First-principles data

- SrMgAg5 (I-4m2), +1% biaxial strain in the (001) plane, other dimensions held: PET-MAD-S 1.6 (machine-learned potential) strain energy E_s 1.880 meV per atom, mean biaxial stress (tension positive) 1.423 GPa
- monoclinic AuAg2Sn4 intermetallic (C2/m, no. 12), +1.5% biaxial strain in the (001) plane: PET-OMat-S (machine-learned potential) strain energy E_s 1.775 meV per atom, mean biaxial stress (tension positive) 0.761 GPa